isolated TiO2(100) slab of 8 cation planes built from the α-PbO2-like Pbcn phase, indexed on a 4.5 × 5.5 × 4.9 Å cell, bare by LDA on r2SCAN+rVV10 geometries (remark: not checked against measurements; these methods wrongly put other TiO2 phases below rutile) => relative energy with respect to the bulk rutile phase (P42/mnm) 288.8 meV per cation, ΔE_bulk of the parent crystal vs. rutile (P42/mnm) -28.2 meV per cation